Computed values

[scalar-relativistic LDA] isolated system of one neutral cobalt atom and one neutral krypton atom, lowest-energy electronic solution found, head-on encounter, energy as ECM (remark: not checked against measurements): apsis of the collision at 1000 eV = 0.576 Å, apsis of the collision at 3000 eV = 0.3995 Å
[scalar-relativistic ωB97M-V] isolated system of one neutral carbon atom and one neutral titanium atom, lowest-energy electronic solution found, head-on encounter, energy as ECM (remark: not checked against measurements): apsis of the collision at 1000 eV = 0.3262 Å, apsis of the collision at 3000 eV = 0.1984 Å
[scalar-relativistic MP2] isolated system of one neutral phosphorus atom and one neutral cadmium atom, lowest-energy electronic solution found, head-on encounter, energy as ECM (remark: not checked against measurements; less sure, as one determinant describes the pair poorly): apsis of the collision at 1000 eV = 0.551 Å
[scalar-relativistic ωB97M-V] an isolated pair of neutral N and Al atoms, lowest electronic state found, head-on collision, by centre-of-mass energy (remark: not checked against measurements): apsis of the collision at 1000 eV = 0.2973 Å, apsis of the collision at 3000 eV = 0.1675 Å
[scalar-relativistic ωB97M-V] isolated system of one neutral carbon atom and one neutral chromium atom, lowest-energy electronic solution found, head-on encounter, energy as ECM (remark: not checked against measurements): apsis of the collision at 1000 eV = 0.3306 Å, apsis of the collision at 3000 eV = 0.2033 Å
[scalar-relativistic Hartree-Fock] isolated system of one neutral beryllium atom and one neutral titanium atom, lowest-energy electronic solution found, head-on encounter, energy as ECM (remark: not checked against measurements): apsis of the collision at 1000 eV = 0.284 Å, apsis of the collision at 3000 eV = 0.163 Å
[scalar-relativistic LDA] an isolated pair of neutral Co and Se atoms, lowest electronic state found, head-on collision, by centre-of-mass energy (remark: not checked against measurements): apsis of the collision at 1 eV = 1.563 Å, apsis of the collision at 3 eV = 1.513 Å, apsis of the collision at 10 eV = 1.391 Å, apsis of the collision at 30 eV = 1.218 Å, apsis of the collision at 100 eV = 0.991 Å, apsis of the collision at 300 eV = 0.785 Å
[scalar-relativistic Hartree-Fock] isolated system of one neutral gallium atom and one neutral silver atom, lowest-energy electronic solution found, head-on encounter, energy as ECM (remark: not checked against measurements): apsis of the collision at 1 eV = 2.081 Å, apsis of the collision at 3 eV = 1.891 Å, apsis of the collision at 10 eV = 1.623 Å, apsis of the collision at 30 eV = 1.375 Å, apsis of the collision at 100 eV = 1.113 Å, apsis of the collision at 300 eV = 0.869 Å
[scalar-relativistic ωB97M-V] isolated system of one neutral indium atom and one neutral xenon atom, lowest-energy electronic solution found, head-on encounter, energy as ECM (remark: not checked against measurements): apsis of the collision at 1000 eV = 0.739 Å, apsis of the collision at 3000 eV = 0.531 Å
[scalar-relativistic Hartree-Fock] isolated system of one neutral carbon atom and one neutral bismuth atom, lowest-energy electronic solution found, head-on encounter, energy as ECM (remark: not checked against measurements; lacks spin-orbit coupling, which matters here): apsis of the collision at 1 eV = 1.709 Å, apsis of the collision at 3 eV = 1.606 Å, apsis of the collision at 10 eV = 1.421 Å, apsis of the collision at 30 eV = 1.199 Å, apsis of the collision at 100 eV = 0.923 Å
[scalar-relativistic ωB97M-V] isolated system of one neutral magnesium atom and one neutral cadmium atom, lowest-energy electronic solution found, head-on encounter, energy as ECM (remark: not checked against measurements): apsis of the collision at 1000 eV = 0.517 Å, apsis of the collision at 3000 eV = 0.347 Å
[scalar-relativistic MP2] isolated system of one neutral calcium atom and one neutral titanium atom, lowest-energy electronic solution found, head-on encounter, energy as ECM (remark: not checked against measurements; less sure, as one determinant describes the pair poorly): apsis of the collision at 3 eV = 1.908 Å
[scalar-relativistic LDA] an isolated pair of neutral C and Sr atoms, lowest electronic state found, head-on collision, by centre-of-mass energy (remark: not checked against measurements): apsis of the collision at 1 eV = 1.545 Å, apsis of the collision at 3 eV = 1.439 Å, apsis of the collision at 10 eV = 1.251 Å, apsis of the collision at 30 eV = 1.049 Å, apsis of the collision at 100 eV = 0.819 Å, apsis of the collision at 300 eV = 0.599 Å
[scalar-relativistic CCSD(T)] isolated system of one neutral niobium atom and one neutral rhodium atom, lowest-energy electronic solution found, head-on encounter, energy as ECM (remark: not checked against measurements): apsis of the collision at 10 eV = 1.489 Å, apsis of the collision at 30 eV = 1.333 Å, apsis of the collision at 100 eV = 1.115 Å, apsis of the collision at 300 eV = 0.905 Å, apsis of the collision at 1000 eV = 0.680 Å, apsis of the collision at 3000 eV = 0.4812 Å
[scalar-relativistic PBE0] isolated system of one neutral zirconium atom and one neutral xenon atom, lowest-energy electronic solution found, head-on encounter, energy as ECM (remark: not checked against measurements): apsis of the collision at 1000 eV = 0.708 Å, apsis of the collision at 3000 eV = 0.504 Å
[scalar-relativistic ωB97M-V] isolated system of one neutral gallium atom and one neutral palladium atom, lowest-energy electronic solution found, head-on encounter, energy as ECM (remark: not checked against measurements): apsis of the collision at 1000 eV = 0.621 Å, apsis of the collision at 3000 eV = 0.4499 Å
[scalar-relativistic LDA] isolated system of one neutral silver atom and one neutral indium atom, lowest-energy electronic solution found, head-on encounter, energy as ECM (remark: not checked against measurements): apsis of the collision at 1000 eV = 0.711 Å, apsis of the collision at 3000 eV = 0.515 Å
[scalar-relativistic CCSD(T)] isolated system of one neutral gallium atom and one neutral rubidium atom, lowest-energy electronic solution found, head-on encounter, energy as ECM (remark: not checked against measurements): apsis of the collision at 1 eV = 2.379 Å, apsis of the collision at 3 eV = 2.087 Å, apsis of the collision at 10 eV = 1.717 Å, apsis of the collision at 30 eV = 1.395 Å, apsis of the collision at 100 eV = 1.075 Å, apsis of the collision at 300 eV = 0.823 Å
[scalar-relativistic ωB97M-V] isolated system of one neutral sodium atom and one neutral iodine atom, lowest-energy electronic solution found, head-on encounter, energy as ECM (remark: not checked against measurements): apsis of the collision at 1000 eV = 0.521 Å, apsis of the collision at 3000 eV = 0.348 Å
[scalar-relativistic LDA] isolated system of one neutral boron atom and one neutral arsenic atom, lowest-energy electronic solution found, head-on encounter, energy as ECM (remark: not checked against measurements): apsis of the collision at 1000 eV = 0.3449 Å, apsis of the collision at 3000 eV = 0.208 Å
[scalar-relativistic LDA] isolated system of one neutral sulfur atom and one neutral rubidium atom, lowest-energy electronic solution found, head-on encounter, energy as ECM (remark: not checked against measurements): apsis of the collision at 1000 eV = 0.526 Å, apsis of the collision at 3000 eV = 0.3499 Å
[scalar-relativistic Hartree-Fock] isolated system of one neutral oxygen atom and one neutral fluorine atom, lowest-energy electronic solution found, head-on encounter, energy as ECM (remark: not checked against measurements; the basis may hold a barely bound electron too tightly): apsis of the collision at 30 eV = 0.776 Å
[scalar-relativistic PBE0] isolated system of one neutral sodium atom and one neutral krypton atom, lowest-energy electronic solution found, head-on encounter, energy as ECM (remark: not checked against measurements): apsis of the collision at 1 eV = 2.263 Å, apsis of the collision at 3 eV = 1.941 Å, apsis of the collision at 10 eV = 1.600 Å, apsis of the collision at 30 eV = 1.277 Å, apsis of the collision at 100 eV = 0.929 Å, apsis of the collision at 300 eV = 0.693 Å
[scalar-relativistic r²SCAN] isolated system of one neutral titanium atom and one neutral copper atom, lowest-energy electronic solution found, head-on encounter, energy as ECM (remark: not checked against measurements): apsis of the collision at 1000 eV = 0.516 Å, apsis of the collision at 3000 eV = 0.354 Å